First-principles data

When Al replacing Si (Al_Si) in Hf3Si2 (P4/mbm) (1 in 12) is calculated with DFT-r2SCAN, the a-axis lattice constant is 7.043 Å, the cell length c is 3.638 Å, the mean distance between the dopant and its 9 nearest neighbours is 2.774 Å and the relative change in volume per atom is 0.596 %.

When the La4Zn3Ga(11-20) surface (R-3m) (13.1 Å film) is calculated with DFT-PBEsol, the D(E) averaged from about 0.2 eV below to about 0.2 eV above EF is 0.946 states/eV per atom.

Measurements on Sc2S3 (Fddd) find a formation enthalpy of -1171.5 kJ/mol, or -2.4284 eV/atom (298 K). When Sc2S3 (discandium trisulfide) (C2/c) is calculated with optB86b-vdW (remark: doubtful: it includes the strain energy of another functional's geometry), the formation enthalpy is -2.09 eV atom⁻¹.

When a 2D sheet of LaI3 (lanthanum(III) iodide) (Cmcm) (2 layers) is calculated with HISS, the computed minimum vertical band gap is 3.162 eV.

We ran DFT-HSE06 on the La6Ru2Zn(010) surface (C2/m) (10.5 Å film) and found that its computed E_gap is 0.00 eV.

We ran DFT-r2SCAN on Hg2Zn3S3Te2 (Cm) and found that its conduction-band effective mass is 0.08 mₑ.

When a thin (100)-oriented layer of Sc4SiPS2 (about 10 Å thick, with In for the outermost Sc) is calculated with WC, the WF is 4.18 eV.

When Laves phase RbBi2 is calculated with AM05 (remark: doubtful: the k-mesh, or the interpolation on it, may be too coarse), the D(E) averaged from about 0.4 eV below to about 0.4 eV above EF is 0.354 states/eV per atom.

When a neutral Sb-site vacancy (V_Sb) (site 3 of 5) in Ga5AlPSb5 (P1) (24-atom cell, from the pure elements) is calculated with DFT-HSE06 (remark: doubtful: it includes the strain energy of another functional's geometry), the defect formation energy is 2.86 eV.

When a neutral Ga-site vacancy (V_Ga) (site 1 of 3) in Ga3NAsSb (Cm) (36-atom cell) is calculated with DFT-PBEsol, the D(E) averaged from about 0.4 eV below to about 0.4 eV above EF is 0.169 states/eV per atom.

When In replacing Ag (In_Ag) in AgNCO (R-3) (16.7% In) is calculated with DFT-HSE06, the a-axis lattice constant is 16.93 Å, the cell length c is 5.831 Å, the mean distance between the dopant and its 2 nearest neighbours is 2.559 Å and the relative change in volume per atom is 11.92 %.

We ran r2SCAN+rVV10 on the Mn2HfWO8(010) surface (Cmmm) (7.0 Å film) (remark: not the ground state) and found that its IP is 6.69 eV.